Computed values

H-terminated Si(110) (one H per surface Si atom), etch step (*Si)(*SiH)2Si• + CF3I(g) → (*Si)(*SiH)2SiI + CF3(g) (the dangling bond taking I from CF3I), supercell cross-section 1.25 nm²
functional: r²SCAN+rVV10
interatomic distance between the newly bonded Si and I atoms in the product: 2.49 angstrom